{"formula": "SrMg(SO4)2", "sg": "R-3", "case": "neutral missing Sr atom, Sr-rich", "xc": "r2SCAN meta-GGA", "unrelaxed formation energy [eV]": 12.23, "change of net moment [μB]": 2}
{"formula": "Sc2VIr5B2", "sg": "P4/mbm", "case": "neutral B vacancy, B-rich", "xc": "r2SCAN meta-GGA", "unrelaxed formation energy [eV]": 0.71, "change of net moment [μB]": 0.0}
{"formula": "La3Rh4Ge4", "sg": "Immm", "case": "neutral missing La atom, Wyckoff position 4j (0.5, 0, 0.36), La-rich limit", "xc": "r2SCAN meta-GGA", "unrelaxed formation energy [eV]": 4.48, "change of net moment [μB]": 0.0}
{"formula": "Ba4La2Cu6O13", "sg": "Fmmm", "case": "neutral missing Ba atom, Ba-rich", "xc": "r2SCAN meta-GGA", "unrelaxed formation energy [eV]": 8.76}
{"formula": "Ca2Cu2Zn15", "sg": "R-3m", "case": "neutral Ca vacancy, Ca-rich", "xc": "r2SCAN meta-GGA", "unrelaxed formation energy [eV]": 3.05, "change of net moment [μB]": 0.0}
{"formula": "Zr4NiP", "sg": "P4/mcc", "case": "neutral missing P atom, P-rich", "xc": "r2SCAN meta-GGA", "unrelaxed formation energy [eV]": 3.52, "change of net moment [μB]": 0.0}
{"formula": "V5Ge3B", "sg": "P63/mcm", "case": "neutral missing Ge atom, Ge-rich", "xc": "r2SCAN meta-GGA", "remark": "ends as V on Ge's site beside a vacancy of V", "unrelaxed formation energy [eV]": 3.26, "change of net moment [μB]": 1.6}
{"formula": "Sc3Rh5B2", "sg": "P4/mbm", "case": "neutral missing Rh atom, 2c site (0, 0.5, 0.5), under Rh-rich conditions", "xc": "r2SCAN meta-GGA", "unrelaxed formation energy [eV]": 2.90, "change of net moment [μB]": 0.0}